MoBe12 (space group I4/mmm), (110) facet, terminated by half a plane of Be over 2 Be and 2 Be; r2SCAN; surface energy: 2.5 J/m²
BaCoO2 (space group P3121), (01-12) facet, terminated by O over O and Co; r²SCAN+U; surface energy: 0.8 J/m²